First-principles data

r2SCAN ΔSCF on r2SCAN+rVV10 geometries gives a surface Ta atom (bonded to H and 10 Ta; level with the adsorbate-free surface's top heavy atom; one of 2 alike) beside the adsorbed product of the step N2H4 → NHNH2* + H* (N2H4 dissociates at a bond to H) on bare (110)-oriented tantalum surface (0.81 nm⁻² coverage) (remark: the product may have lower forms) a core-level Ta 4f7/2 binding energy (from the Fermi level, calibrated to one measured line) of 22.01 eV, a core-level Ta 4f7/2 binding-energy shift (relative to the substrate's own line) of 0.45 eV, an initial-state part of the Ta 4f7/2 shift (relative to the substrate's own line) of 0.56 eV and a final-state (screening) part of the Ta 4f7/2 shift (relative to the substrate's own line) of -0.11 eV.